{"compound": "low-density a-InGaZnO4 (ρ = 5.24 g/cm³)", "system": "Ga atom (with a share of the trapped electrons; neighbours O at 1.84, 2.00 and 2.08 Å; nearest metal Zn at 2.75 Å; 1.44 Å from the defect) at an O vacancy (charge 0; the missing O was bonded to 1 Ga and 2 Zn; nearest metals Ga at 1.4 Å, Zn at 1.6 Å, Zn at 2.4 Å, Zn at 3.2 Å and In at 3.5 Å)", "method": "HSE06 on r2SCAN geometries", "remark": "such values missed their lab check; a learned potential made the glass", "⁷¹Ga C_Q [MHz]": -30.7, "quadrupole asymmetry parameter η": 0.67}